{"compound": "AcInO3", "space_group": "Pnma", "method": "hybrid DFT (HSE06)", "calculated direct gap E_g^dir [eV]": 3.97, "calculated E_g (with SOC) [eV]": 3.97, "mass per unit volume [g/cm³]": 8.85, "energy above the convex hull of competing phases [meV/atom]": -42}
{"compound": "AlLa4N3", "space_group": "No. 129", "method": "DFT (r2SCAN)", "magnetic moment per atom [μB per atom]": 0.00}
{"compound": "PdCd7Cl12F6", "space_group": "No. 149", "method": "HSE06+D3", "atomic volume [Å³ per atom]": 20.7}
{"compound": "V2SnBr6", "space_group": "No. 10", "method": "DFT (r2SCAN)", "magnetic moment per atom [μB per atom]": 0.00}
{"compound": "Ag6NiMg9", "space_group": "No. 221", "method": "DFT (r2SCAN)", "atomic volume [Å³ per atom]": 17.9}
{"compound": "La2MoO6", "space_group": "C2/c", "method": "r2SCAN+U", "optical dielectric constant": 4.36, "frequency of the softest optical mode at the Brillouin-zone center [cm-1]": 75, "ω_max(Γ) with LO–TO splitting [cm-1]": 869}
{"compound": "MgRh2Sn2", "space_group": "P-3m1", "method": "DFT (r2SCAN)", "mass per unit volume [g/cm³]": 8.36, "energy above the convex hull of competing phases [meV/atom]": 5, "energy of cohesion [eV atom⁻¹]": 4.36, "Fermi-level density of states [per eV per atom]": 0.40}
{"compound": "Pb3Rh4La2", "space_group": "No. 64", "method": "r2SCAN+rVV10", "E_f [eV atom⁻¹]": -0.58}
{"compound": "tetragonal InLiO2", "system": "(100) surface", "method": "DFT (r2SCAN)", "surface energy [J/m²]": 0.90}
{"compound": "GeSi35C36", "space_group": "No. 156", "method": "hybrid DFT (HSE06)", "calculated electronic band gap [eV]": 3.12}
{"compound": "PbP2N4", "space_group": "Pna21", "method": "r2SCAN+rVV10", "bulk elastic modulus [GPa]": 105}
{"compound": "ilmenite-type CaPbO3", "space_group": "R-3", "method": "the study of doping limits (r2SCAN, against HSE06's band edges)", "VBM-referenced Fermi energy at the hole-doping limit [eV]": 1.80, "n-type doping limit below the CBM [eV]": -0.31}
{"compound": "double perovskite TaLa2NaO6", "method": "hybrid DFT (HSE06)", "atomic volume [Å³ per atom]": 13.9}
{"compound": "Cd6Cs12Te11", "space_group": "No. 8", "method": "r2SCAN+rVV10", "magnetic moment per atom [μB per atom]": 0.00}
{"compound": "Sn4AlCu3Ir2Hf5", "space_group": "No. 1", "method": "DFT (r2SCAN)", "atomic volume [Å³ per atom]": 19.9}
{"compound": "Pt3Cu3CaO8", "space_group": "No. 146", "method": "DFT (r2SCAN)", "bulk elastic modulus [GPa]": 179}
{"compound": "CaNa12O7", "space_group": "No. 148", "system": "(11-20) surface", "method": "band alignment in G0W0 (on r2SCAN's bands)", "G0W0 ionization potential of the most stable surface [eV]": 4.26, "EA (G0W0) [eV]": 0.27}
{"compound": "TbCrSi", "space_group": "P4/nmm", "method": "DFT (PBEsol)", "bulk elastic modulus [GPa]": 83}
{"compound": "IrB", "space_group": "No. 187", "method": "DFT (r2SCAN)", "atomic volume [Å³ per atom]": 10.8}
{"compound": "Li3Zn4In2AlS10", "space_group": "P1", "method": "r2SCAN+rVV10", "mass per unit volume [g/cm³]": 3.48, "energy above the convex hull of competing phases [meV/atom]": 32, "energy of cohesion [eV atom⁻¹]": 3.67}
{"compound": "BeWN2", "space_group": "P63mc", "method": "DD-r2SCANH with spin-orbit coupling", "offset of the lowest direct gap above the band gap computed with DD-r²SCANH [eV]": 0.11}
{"compound": "V48Ga15BC16", "space_group": "Pmm2", "method": "DFT (r2SCAN)", "G [GPa]": 98, "Young's modulus [GPa]": 252}
{"compound": "NiCa3LiO6", "space_group": "No. 167", "method": "DFT (r2SCAN)", "mass per unit volume [g/cm³]": 3.82, "energy above the convex hull of competing phases [meV/atom]": 46, "energy of cohesion [eV atom⁻¹]": 5.00, "Fermi-level density of states [per eV per atom]": 0.70}
{"compound": "Ga3Ni2Li2", "space_group": "No. 160", "system": "(01-12) surface, non-spin-polarized", "method": "DFT (r2SCAN)", "remark": "perhaps lowered by a distortion", "surface energy [J/m²]": 0.89}